| crystal | method | r(Ir–I) for the bond formed in the first product [angstrom] | Mayer bond order of the new Ir-I bond in the first product | Hirshfeld atomic charge of iridium in product 1 [e] | Si–Cl internuclear separation for the new bond in the second-listed product [angstrom] | Si-Cl Mayer BO (bond formed, product 2) | net charge on Si in the second product from Hirshfeld population analysis [e] |
|---|---|---|---|---|---|---|---|
| homogeneous gas reaction in which IrCl3 and SiH2I2 swap ligands to yield IrCl2I and SiH2ClI | ωB97X-D3(BJ) | 2.47 | 1.21 | 0.20 | 2.04 | 1.18 | 0.30 |